First-principles data

compound, symmetry, case, theory, result
ordered Sc0.2Ga0.8N, R3m, -, HSE06, calculated smallest valence-to-conduction band separation at the same k-point 3.10 eV; calculated fundamental gap including spin–orbit effects 3.09 eV
K2Pd3HfSe6, R-3m, -, r²SCAN, average volume per atom 25.8 Å3/atom
Zn2Hf5N4, P63/mmc, -, r²SCAN, ΔHf -1.42 eV/atom
AgIrS2, R-3m, -, r²SCAN+rVV10, net magnetic moment μ 0.00 μ_B/atom
Co3GeAs2, Pnma, -, r²SCAN, elastic shear modulus 101 GPa; modulus of elasticity 253 GPa
Mg4Rh5Hg2, I4/mmm, -, r²SCAN, average volume per atom 15.9 Å3/atom
LiCa3YMg3SeS7, Pm, -, DD-r²SCANH with spin-orbit coupling, "smallest vertical gap relative to the band gap Eg, both from DD-r2SCANH 0.00 eV"
KGaZrSe4, C2/m, -, HSE06, average volume per atom 29.4 Å3/atom
Sr5Pt9P7, P-6, -, r²SCAN+rVV10, ΔHf -0.92 eV/atom
(CO2)(SO2F2), P-421m, -, r²SCAN+rVV10, bulk elastic modulus 11 GPa
TiCr2, P4/nmm, -, r²SCAN, net magnetic moment μ 0.00 μ_B/atom
Li8Ti12B32Cl, R-3m, -, r²SCAN, average volume per atom 9.9 Å3/atom
La5Si3, P63/mcm, (0001) surface, r²SCAN, surface energy per unit area 0.80 J/m²
AgMgCdAlTe4, I-4, -, HSE06+D3, net magnetic moment μ 0.00 μ_B/atom
Cs4Ta7Se14, P-6, -, r²SCAN, γ (most stable face and termination) 0.19 J/m²; work function of the most stable termination of the lowest-energy surface 2.17 eV
Na3SiTe3, P21/c, -, HSE06, calculated smallest valence-to-conduction band separation at the same k-point 2.74 eV; calculated fundamental gap including spin–orbit effects 2.64 eV